Calculated properties

| compound | functional | remark | result |
|---|---|---|---|
| amorphous Si0.91B0.09O0.69N0.84 | r²SCAN | a learned potential made the glass | static dielectric constant 6.256 |
| germanium-arsenic-tellurium-selenium glass (20 at.% Ge, 20 at.% As, 27 at.% Te and 33 at.% Se) | r2SCAN+rVV10 | a learned potential made the glass | harmonic heat capacity (500 K) 0.272 J/(g K); harmonic heat capacity (600 K) 0.274 J/(g K) |
| Ta₂₃.₈Hf₃.₉Sc₂.₁O₇₀.₃ glass | r2SCAN+rVV10 | a learned potential made the glass | mean Born charge (Hf) 5.33 e; mean Born charge (O) -2.46 e; mean Born charge (Sc) 3.96 e; mean Born charge (Ta) 6.06 e |
| amorphous Sb38Se33Te29 | r2SCAN+rVV10 | a learned potential made the glass | density 5.559 g/cm³; Young's modulus 20.183 GPa; mean bond length 2.762 Å; formation energy -0.104 eV/atom |
| amorphous C81H19 at 2.298 g/cm³ | r2SCAN+rVV10 | a learned potential made the glass; this method failed its lab check; its conductivities tend to be low | Allen-Feldman thermal conductivity (100 K) 0.413 W/(m K); Allen-Feldman thermal conductivity (150 K) 0.742 W/(m K); Allen-Feldman thermal conductivity (200 K) 1.06 W/(m K); Allen-Feldman thermal conductivity (250 K) 1.34 W/(m K); Allen-Feldman thermal conductivity (400 K) 1.94 W/(m K); Allen-Feldman thermal conductivity (500 K) 2.19 W/(m K) |
| amorphous C63H22Si8N7 at 1.987 g/cm³ | r2SCAN+rVV10 | a learned potential made the glass; this method failed its lab check; its conductivities tend to be low | Allen-Feldman thermal conductivity at 300 K 1.02 W/(m K); thermal diffusivity at 300 K 0.593 mm²/s |
| SiC₀.₅₆₂ glass (mass density 2.618 g cm⁻³) | r2SCAN+rVV10 | a learned potential made the glass | harmonic heat capacity (500 K) 0.947 J/(g K); harmonic heat capacity (600 K) 0.993 J/(g K) |
| germanium-silicon-tellurium glass (21 at.% Ge, 15 at.% Si and 64 at.% Te) | HSE | a learned potential made the glass | calculated gap without tail states 1.435 eV |